Compound & Case & Theory & Remark & Impurity segregation energy at its preferred segregation site, relative to its preferred site in bulk ruthenium (negative if bound) [eV] \\
\hline
S-decorated (11$\bar{2}$4)[1$\bar{1}$00] symmetric tilt grain boundary in hcp Ru & boundary loaded with 1.55 solute atoms per nm² & RPBE & the same calculation in r2SCAN missed its lab check & -2.22 \\